Simulation summary

rev-vdW-DF2 run on the reaction Ru(tmm)(CO)3* → Ru(CH2C(CH)CH2)(CO)3* + H* on Ru(10-15), tmm: trimethylenemethane (remark: this method puts whole depositions too far uphill) finished: reaction energy (each species adsorbed separately) = -0.66 eV
r2SCAN+rVV10//rev-vdW-DF2 run on breakdown of Co(CH₂CHCH)(CO)₃ already adsorbed on Al/Co-terminated CoAl(110) into Co(CO)₃* and CH₂CHCH* (remark: this method puts whole depositions too far uphill; the energy of spin polarization is rev-vdW-DF2's; the program warned about an electronic state; the slab's lower magnetic state isn't used) finished: reaction energy (each species adsorbed separately) = -0.06 eV
BEEF-vdW on rescaled rev-vdW-DF2 geometries run on substitutional B at the Al site 4.3 Å below the Al/Rh-terminated RhAl(110) surface (remark: the same calculation in rev-vdW-DF2 missed its lab check on pure metals) finished: substitution energy (B taken from gaseous BH3 minus 3/2 H2, Al returned to solid Al) = 2.00 eV
rev-vdW-DF2//r2SCAN+rVV10 run on Si(111) surface with each topmost Si atom bonded to one H atom, etch step (*Si)GeH2F + HCl(g) → *SiH + GeH2ClF(g) (HCl breaking the last Ge-Si back bond), 1.15 nm² cell (remark: r2SCAN+rVV10 missed its lab check on barriers) finished: activation barrier (from the adsorbed state) = 1.43 eV, transition-state energy (relative to the separated reactants) = 1.12 eV, reverse barrier (from the adsorbed products) = 1.53 eV
r2SCAN ΔSCF on r2SCAN+rVV10 geometries run on OH-terminated α-cristobalite SiO₂(101) bearing 4.9 single Si–OH groups per square nanometer, Cl atom (bonded to Si; accepting an H bond from O; one of 2 alike) of intact adsorbed SiCl2, coverage 0.61 per nm² (remark: its lab check passed, but had no case like this; at best metastable, as a reacted form is lower) finished: core-level Cl 2p3/2 binding energy (from the vacuum level of the adsorbate-free surface, calibrated to one measured line) = 204.71 eV
r2SCAN+rVV10 run on Hf(OEt)4 adsorbed on β-Si3N4(0001) with 6.0 F and 6.0 NH per nm², coverage 0.67 per nm², intact finished: net Bader charge on the adsorbate = 0.05 e, vacuum level shift on adsorption = -0.52 eV
rev-vdW-DF2 run on AlH(acac)* on Ir(111), acac: acetylacetonate finished: net Bader charge on the adsorbate = 1.18 e, work function change on adsorption (one adsorbate per 1.03 nm²) = -1.58 eV, highest harmonic wavenumber of the adsorbate = 3120 cm-1
transition-state theory on optB88-vdW//r2SCAN+rVV10 run on bare W(110) slab, Mo(CO)6 adsorbed on a full inhibitor layer of trimethylamine (bound by NMe3 → C3H8N* + ½ H2; 3.4 per nm²), 1.48 nm² cell, gas at 10 Pa (remark: not checked against measurements; with estimated vibrations) finished: log10 of the equilibrium fractional coverage by the intact molecule, ignoring reactions (250 °C) = -7.8
transition-state theory on HSE06-D3(BJ)//r2SCAN+rVV10 run on hydroxylated m-HfO₂(-111) with 2.3 terminal and 2.3 bridging OH groups per nm², reaction O-H* + Ta(NtBu)(NEt2)3 → O-Ta(NtBu)(NEt2)2* + HNEt2 (first ligand exchange), 1.31 nm² cell (remark: r2SCAN+rVV10 missed its lab check on barriers; the products lie above the transition state) finished: log10 of the rate constant of crossing the barrier in s⁻¹ (from the adsorbed state, 100 °C) = 9.5, log10 of the rate constant of crossing the barrier in s⁻¹ (from the adsorbed state, 200 °C) = 10.0, log10 of the rate constant of crossing the barrier in s⁻¹ (from the adsorbed state, 300 °C) = 10.4, log10 of the rate constant of crossing the barrier in s⁻¹ (from the adsorbed state, 400 °C) = 10.7
BEEF-vdW on rescaled rev-vdW-DF2 geometries run on Sn-substituted Rh(110) (one host atom replaced in the top layer) (remark: the same calculation in rev-vdW-DF2 missed its lab check on pure metals; reference state: run without spin, though it may be magnetic) finished: segregation energy (from the like site 5.2 Å deep, negative if this site is favored) = -1.51 eV
optB88-vdW//rev-vdW-DF2 run on reaction CN* → C* + N* on Si-terminated tetragonal WSi2(112) (remark: not checked against measurements; the surface itself rearranges) finished: reaction energy (each species adsorbed separately) = -0.25 eV
PBE0-D3(BJ) run on gas-phase reaction PH2(SH) → PH + H2S finished: magnitude of the transition state's imaginary frequency = 718 cm-1, P-H distance in the transition state (breaking bond) = 2.030 Å, P-S distance in the transition state (breaking bond) = 2.269 Å, S-H distance in the transition state (forming bond) = 1.396 Å